Calculated properties

According to r2SCAN-D4//PBE0-D3(BJ), the gas-phase reaction BHBr2 → BHBr + Br (remark: not checked against measurements) has a bond dissociation enthalpy, ΔH_298 of 419.2 kJ/mol.

At the ωB97M-V//PBE0-D3(BJ) level, the gas-phase reaction CoH(CO)4 → CoH(CO)3 + CO (remark: this method missed its lab check; unsure, as CCSD(T) disagrees) shows a bond dissociation enthalpy, ΔH_298 of 132.4 kJ/mol, a Gibbs free energy of reaction at 298 K and 1 bar of 83 kJ/mol, a Gibbs free energy of reaction at 500 K and 1 bar of 49 kJ/mol and a Gibbs free energy of reaction at 700 K and 1 bar of 16 kJ/mol.

According to ωB97M(2)//PBE0-D3(BJ), the gas-phase reaction MoCl2(OH)3 → MoCl2(OH)2 + OH (remark: not checked against measurements) has a bond dissociation enthalpy, ΔH_298 of 302.7 kJ/mol.

According to CCSD(T)//PBE0-D3(BJ), the gas-phase reaction Si(CH2Ph)F3 → SiF3 + CH2Ph has a bond dissociation enthalpy, ΔH_298 of 365.7 kJ/mol.

According to PBE0-D3(BJ), the gas-phase reaction Ga(SiH3)Cl2 → Ga(SiH3)Cl + Cl (remark: not checked against measurements) has a bond dissociation enthalpy, ΔH_298 of 410.6 kJ/mol and an entropy of reaction, ΔS_rxn (T = 298 K, P = 1 bar) of 130 J/(mol K).

According to PBE0-D3(BJ), the gas-phase reaction Pt(thd)2 → Pt(thd) + thd (thd: 2,2,6,6-tetramethyl-3,5-heptanedionato) (remark: not checked against measurements) has a bond dissociation enthalpy, ΔH_298 of 477.2 kJ/mol and an entropy of reaction, ΔS_rxn (T = 298 K, P = 1 bar) of 271 J/(mol K).

According to ωB97M(2)//PBE0-D3(BJ), the gas-phase reaction TaCl4(OMe) → TaCl3(OMe) + Cl has a bond dissociation enthalpy, ΔH_298 of 382.3 kJ/mol.

According to ωB97M-V//PBE0-D3(BJ), the gas-phase reaction MnI2 → MnI + I has a bond dissociation enthalpy, ΔH_298 of 311.3 kJ/mol, a Gibbs free energy of reaction at 298 K and 1 bar of 273 kJ/mol, a Gibbs free energy of reaction at 500 K and 1 bar of 246 kJ/mol and a Gibbs free energy of reaction at 700 K and 1 bar of 218 kJ/mol.

According to ωB97M-V//PBE0-D3(BJ), the gas-phase reaction ZnH(NEtMe) → Zn(NEtMe) + H has a bond dissociation enthalpy, ΔH_298 of 347.4 kJ/mol, a Gibbs free energy of reaction at 298 K and 1 bar of 312 kJ/mol, a Gibbs free energy of reaction at 500 K and 1 bar of 287 kJ/mol and a Gibbs free energy of reaction at 700 K and 1 bar of 261 kJ/mol.

According to r2SCAN-D4//PBE0-D3(BJ), the gas-phase reaction MgCp2(OMe2) → MgCp2 + Me2O (remark: not checked against measurements) has a bond dissociation enthalpy, ΔH_298 of 18.7 kJ/mol.

At the ωB97M-V//PBE0-D3(BJ) level, the gas-phase reaction BiMe2(nPr) → BiMe2 + nPr (remark: not checked against measurements) shows a bond dissociation enthalpy, ΔH_298 of 199.9 kJ/mol, a Gibbs free energy of reaction at 298 K and 1 bar of 146 kJ/mol, a Gibbs free energy of reaction at 500 K and 1 bar of 108 kJ/mol and a Gibbs free energy of reaction at 700 K and 1 bar of 70 kJ/mol.

At the ωB97M-V//PBE0-D3(BJ) level, the gas-phase reaction GaCpCl2 → GaCpCl + Cl (remark: not checked against measurements) shows a bond dissociation enthalpy, ΔH_298 of 401.3 kJ/mol, a Gibbs free energy of reaction at 298 K and 1 bar of 358 kJ/mol, a Gibbs free energy of reaction at 500 K and 1 bar of 328 kJ/mol and a Gibbs free energy of reaction at 700 K and 1 bar of 299 kJ/mol.

According to ωB97M-V//PBE0-D3(BJ), the gas-phase reaction Hf(SiMe3)(OMe)3 → Hf(OMe)3 + SiMe3 (remark: not checked against measurements) has a bond dissociation enthalpy, ΔH_298 of 270.6 kJ/mol, a Gibbs free energy of reaction at 298 K and 1 bar of 211 kJ/mol, a Gibbs free energy of reaction at 500 K and 1 bar of 167 kJ/mol and a Gibbs free energy of reaction at 700 K and 1 bar of 124 kJ/mol.

According to ωB97M-V//PBE0-D3(BJ), the gas-phase reaction BH2(NiPr2) → BH2 + NiPr2 (remark: not checked against measurements) has a bond dissociation enthalpy, ΔH_298 of 552.1 kJ/mol, a Gibbs free energy of reaction at 298 K and 1 bar of 497 kJ/mol, a Gibbs free energy of reaction at 500 K and 1 bar of 460 kJ/mol and a Gibbs free energy of reaction at 700 K and 1 bar of 422 kJ/mol.

According to ωB97M(2)//PBE0-D3(BJ), the gas-phase reaction Ti(C5Me5)(OMe)3 → Ti(C5Me5)(OMe)2 + OMe (remark: not checked against measurements) has a bond dissociation enthalpy, ΔH_298 of 367.5 kJ/mol.

At the PBE0-D3(BJ) level, the gas-phase reaction Cr(CO)5(thf) → Cr(CO)4(thf) + CO (thf: tetrahydrofuran) (remark: this method missed its lab check) shows a bond dissociation enthalpy, ΔH_298 of 143.2 kJ/mol and an entropy of reaction, ΔS_rxn (T = 298 K, P = 1 bar) of 153 J/(mol K).

At the r2SCAN-D4//PBE0-D3(BJ) level, the gas-phase reaction SeMe(vinyl) → SeMe + vinyl (remark: not checked against measurements) shows a bond dissociation enthalpy, ΔH_298 of 293.8 kJ/mol.

According to CCSD(T)//PBE0-D3(BJ), the gas-phase reaction MoCl3(OiPr)2 → MoCl2(OiPr)2 + Cl has a bond dissociation enthalpy, ΔH_298 of 270.1 kJ/mol.

According to ωB97M(2)//PBE0-D3(BJ), the gas-phase reaction B(NMe2)2(OH) → B(NMe2)(OH) + NMe2 (remark: not checked against measurements) has a bond dissociation enthalpy, ΔH_298 of 462.0 kJ/mol.

At the CCSD(T)//PBE0-D3(BJ) level, the gas-phase reaction SnMe3(CF3) → SnMe2(CF3) + Me shows a bond dissociation enthalpy, ΔH_298 of 296.6 kJ/mol.

According to CCSD(T)//PBE0-D3(BJ), the gas-phase reaction Ti(SiMe3)Cl3 → TiCl3 + SiMe3 (remark: not checked against measurements) has a bond dissociation enthalpy, ΔH_298 of 198.4 kJ/mol.

According to PBE0-D3(BJ), the gas-phase reaction CaMe2 → CaMe + Me (remark: not checked against measurements) has a bond dissociation enthalpy, ΔH_298 of 198.3 kJ/mol and an entropy of reaction, ΔS_rxn (T = 298 K, P = 1 bar) of 115 J/(mol K).

At the r2SCAN-D4//PBE0-D3(BJ) level, the gas-phase reaction Sr(nacnac)2 → Sr(nacnac) + nacnac (nacnac: N,N'-dimethyl-2,4-pentanediiminato) (remark: not checked against measurements) shows a bond dissociation enthalpy, ΔH_298 of 369.8 kJ/mol.

According to ωB97M(2)//PBE0-D3(BJ), the gas-phase reaction P(NHtBu)3 → P(NHtBu)2 + NHtBu (remark: not checked against measurements) has a bond dissociation enthalpy, ΔH_298 of 320.3 kJ/mol.